First-principles data

Formula & Theory & Work per unit area to separate the interface into two free surfaces [J/m^2] & Shortest interfacial contact distance [Å] & Interfacial contact potential [eV] \\
\hline
Al(100) deposited on Ti5Se4(110) & r2SCAN+rVV10 & 1.14 & 2.74 & 0.763 \\